crystal, space group, case, theory, result
L12 Ag3In, -, applied [001]–[110] shear of +3.38%, DFT (LDA), density of states within about 0.2 eV of the Fermi level 0.284 states/eV per atom; mean Fermi velocity 12.41 10⁵ m/s; shear stress 1.110 GPa
La2Pt4ZnAg3, C222, -1% equibiaxial strain in (100), rev-vdW-DF2, density of states within about 0.2 eV of the Fermi level 0.387 states/eV per atom
Ti3Mn2Pd, P4/mmm, on the lattice of Hf3Mn2Pd, BLYP, density of states within about 0.2 eV of the Fermi level 0.580 states/eV per atom
Au5Cd, P-62m, -, DFT (r2SCAN), "density of states within about 0.2 eV of the Fermi level 0.264 states/eV per atom; Drude plasma energy (mean over directions) 8.326 eV; Drude plasma energy (in the basal plane) 8.141 eV; Drude plasma energy (along c) 8.685 eV; resistivity times mean free path, ρλ (mean over directions) 9.516 10⁻¹⁶ Ω m²; resistivity times mean free path, ρλ (in the basal plane) 9.662 10⁻¹⁶ Ω m²"